ordered Cd0.25Zn0.75Se0.75Te0.25 (R3m, #160) / HSE06 / formation energy -0.75 eV per atom